First-principles data

| compound | space group | system | theory | remark | A_iso(⁶⁹Ga) [MHz] | b(⁶⁹Ga) (axial hf term, A∥ = a + 2b) [MHz] |
|---|---|---|---|---|---|---|
| wurtzite GaN | P63mc | F_i-P_N complex, charge 0, spin 1/2, about Cs symmetry, nucleus: Ga with 4 N at 1.96 to 2.01 Å and 1 F at 2.08 Å, 3.75 Å from the atom with the most spin, mean of 2 alike | r2SCAN on HSE06 geometries | this charge is never the stable one; the isotropic part lacks core polarization; in a test radical the isotropic part was over 25% off the all-electron value | -11.9 | 0.52 |